{"compound": "clean (111) surface of Ag", "system": "reaction NH3 → NH2* + H* (dissociative adsorption), 1.15 nm² cell", "method": "r²SCAN+rVV10", "Bader charge of the reacting Ag atom at the transition state [e]": 0.06, "Bader charge of the reacting N atom at the transition state [e]": -1.07, "Bader charge of the reacting H atom at the transition state [e]": -0.04}